The reaction O-H* + InMe3 → O-InMe2* + CH4 (InMe3 = trimethylindium) at a full inhibitor layer of butanethiol (bound by BuSH + OH* → C4H9S* + H2O; 3.3 per nm²) on amorphous HfO2 with 6.7 OH per nm² (1.19 nm² cell, gas at 10 Pa) was studied in transition-state theory on optB88-vdW//r²SCAN+rVV10 (remark: not checked against measurements; one patch of a glass that a learned potential made; with estimated vibrations), where its log10 of the net rate per site in s⁻¹ at 150 °C, ignoring competing reactions equals 1.8, its log10 of the net rate per site in s⁻¹ at 250 °C, ignoring competing reactions equals 1.1 and its log10 of the net rate per site in s⁻¹ at 350 °C, ignoring competing reactions equals 0.6.